Crystal & Case & Functional & Remark & O 1s XPS binding-energy shift from the element's mean in the defect-free film (8-site average) [eV] & Minimum ΔE$_B$(O 1s) over 8 sites, referenced to the mean for O in the defect-free film [eV] & O 1s core-level binding energy shift relative to the O average in the defect-free film (maximum over 8 sites) [eV] \\
\hline
a-GaZnO (Ga:Zn = 1:1) & O atom (of those within 4 Å) whose 1s level changes most at interstitial H (charge -1) & LAK ΔSCF on r²SCAN geometries & not checked against measurements; a learned potential made the glass; without the cell's charged background, about 0.2 eV higher per unit of positive charge; some sites include a lasting rearrangement of the glass; most sites probably have a lower form & -0.27 & -0.90 & 0.25 \\